| Compound | Symmetry | System | Method | Result |
|---|---|---|---|---|
| BAl3P3Sb | Pmm2 | - | LDA | cell volume per atom 19 Å³/atom |
| Ag₃CaGe | P4mm | - | PBEsol | single-crystal elastic constant C33 116.0 GPa; single-crystal elastic constant C44 29.61 GPa; Drude ħω_p (rms average over x, y and z) 5.088 eV; intraband plasma frequency ωp (E ∥ ab) 5.158 eV; c-axis Drude plasma frequency 4.945 eV; orientationally averaged ρλ figure of merit 13.79 10⁻¹⁶ Ω m² |
| GaZnTiCa | F4̄3m | constrained to the CaScZnGa lattice | r2SCAN | magnetic moment 0.3 Bohr magnetons per atom |
| BeZn5SSe5 | Pm | - | DD-r2SCANH | calculated minimum direct band gap 3.202 eV |